First-principles data

We ran optB88-vdW//r2SCAN+rVV10 on the reaction O-H* + HfCp(NMe2)3 → O-Hf(NMe2)3* + CpH (HfCp(NMe2)3 = (cyclopentadienyl)tris(dimethylamido)hafnium) on hydroxylated monoclinic ZrO2(-111), with 4.5 bridging OH per nm² (1.33 nm² cell) (remark: r2SCAN+rVV10 missed its lab check on barriers; a lower, reacted state exists; includes a rearrangement of the surface; other bonds change too) and found that its reaction barrier from the adsorbed state is 0.55 eV.
When an O atom (bonded to 1 In, 1 Ga and 2 Zn; 3.44 Å from the defect) at interstitial H (charge -1; as a hydroxyl; nearest metals Zn at 2.6 Å, In at 2.8 Å, Ga at 2.9 Å, Ga at 2.9 Å and In at 3.1 Å) in low-density a-InGaZnO4 (ρ = 5.53 g/cm³) is calculated with DFT (r2SCAN) (remark: such values missed their lab check; a learned potential made the glass; it may ionize in a larger cell; metals trap two of the electrons, and in HSE06 such forms are almost never as stable as charge +1), the nuclear quadrupole coupling constant C_Q of ¹⁷O is -3.56 MHz and the EFG asymmetry parameter η is 0.88.
When a Fe-for-In substitution (FeIn) in bixbyite In2O3 (#206) (charge 0, spin 5/2, on the In site with 6 O at a mean 2.19 Å, about C2 symmetry, nucleus: In with 6 O at 2.17 to 2.21 Å, 3.8 Å from the atom with the most spin, mean of 2 alike) is calculated with hybrid DFT (HSE06), the indium-115 quadrupole coupling constant eQV_zz/h is 149 MHz, the EFG asymmetry parameter η is 0.28, the net unpaired spin inside the atomic Voronoi polyhedron is 0.002 electrons, the atomic s spin population ρs (PAW sphere) is 0.001 electrons, the p-projected spin magnetization within the atom's PAW sphere is 0.001 electrons and the d contribution to the site's PAW-sphere spin magnetisation is 0.001 electrons.
When the gas-phase dissociative electron attachment e⁻ + RhCp(NH3) → Rh(NH3) + Cp⁻ is calculated with r2SCAN-D4//ωB97X-D3(BJ) (remark: not checked against measurements), the thermochemical onset at 0 K is 1.82 eV.
We ran HSE06-D3(BJ) on r2SCAN+rVV10 geometries on an isolated He atom on a suspended pristine bilayer of hexagonal SiO2 (bound by physisorption) and found that its calculated Γ-point band gap (84-atom sheet supercell) is 7.34 eV.
We ran r2SCAN + spin-orbit coupling on RuTiSi (#62) (r²SCAN meta-GGA geometry, axes labelled c, a, b from longest to shortest) and found that its ρ₀λ product along a (constant mean free path approximation) is 81.3 ×10⁻¹⁶ Ω m², its product of bulk resistivity and electron mean free path for current along b, with constant mean free path is 55.3 ×10⁻¹⁶ Ω m², its ρλ along the c axis at constant λ is 56.0 ×10⁻¹⁶ Ω m² and its ratio λ/⟨σ⟩ of mean free path to direction-averaged conductivity (constant λ) is 62.2 ×10⁻¹⁶ Ω m².
We ran a collision-limit estimate on r2SCAN-D4//PBE0-D3(BJ) on the gas-phase reaction AuCl(CO) → AuCl + CO (remark: not checked against measurements) and found that its upper bound on log10(k∞/s⁻¹) at 200 °C is -10.5, its upper bound on log10(k∞/s⁻¹) at 300 °C is -5.6 and its upper bound on log10(k∞/s⁻¹) at 400 °C is -2.1.
When rock salt Al0.75Sc0.25N with Lu on 12.5% of the cation sites (stress-free, one quasi-random Al30Sc12Lu6N48 cell) is calculated with DFT (r2SCAN) (remark: not checked against measurements), the cell parameter a is 4.283 angstrom.
We ran r2SCAN+rVV10 on an inhibitor layer of phenylphosphonic acid (bound by PhPO3H2 → PC6H6O3* + ½ H2) on bare Ru(0001) (1.57 nm² cell) (remark: this method missed its lab check on layers' densities and losses) and found that its differential reaction energy per molecule between coverages of 0 and 0.6 nm⁻² is -4.53 eV, its differential reaction energy per molecule between coverages of 0.6 and 1.3 nm⁻² is -4.46 eV, its differential reaction energy per molecule between coverages of 1.3 and 1.9 nm⁻² is -4.39 eV and its differential reaction energy per molecule between coverages of 1.9 and 2.5 nm⁻² is -1.19 eV.
We ran harmonic transition-state theory on r2SCAN+rVV10//rev-vdW-DF2 on the reaction CHCC* → CCC* + H* on Si-terminated ZrSi2(021) (axes c < a < b) (remark: the same calculation in rev-vdW-DF2 missed its lab check on barriers) and found that its log₁₀ of the forward rate constant kf (s⁻¹) at 200 °C is -1.5, its log₁₀ of the forward rate constant kf (s⁻¹) at 300 °C is 1.1, its log₁₀ of the forward rate constant kf (s⁻¹) at 400 °C is 2.9 and its log10 of the reverse reaction rate per site in s⁻¹ at unit coverages and 300 °C is 3.7.
We ran transition-state theory on rev-vdW-DF2//r2SCAN+rVV10 on HfCl4 adsorbed on a full inhibitor layer of acetic acid (bound by AcOH + OH* → C2H3O2* + H2O; 4.1 per nm²), less one molecule per cell, on native oxide of molybdenum, modeled as amorphous MoO3 with 4.1 OH per nm² (10 Pa gas pressure, 1.46 nm² cell) (remark: not checked against measurements; a better pose may have been missed; a structure isn't fully relaxed; one patch of a glass that a learned potential made; the reference layer relaxed to a lower form; with estimated vibrations) and found that its log10 of the equilibrium fractional coverage by the intact molecule at 250 °C, ignoring reactions is -5.5.
When H_O (one H on an O site) in amorphous In-Ga-Zn oxide with In:Ga:Zn = 2:1:2 (site average, EF at the conduction-band edge, referenced to ½O2 and ½H2) is calculated with DFT (r2SCAN) (remark: a learned potential made the glass; not checked against measurements; some of its traps are shallow in r2SCAN, and may ionise in a larger cell), the E_form, charge state -1 is 4.95 eV.